Simulation summary

formula & symmetry & case & method & remark & workfunction [eV] \\
\hline
tetragonal Fe$_{2}$IrAl$_{3}$ (110) & #123 & thickness t = 8.2 Å & DFT (r2SCAN) & doubtful & 4.5 \\
RuRh2 & P-3m1 & (11-20) surface, 6.7 Å film & BLYP & - & 4.0 \\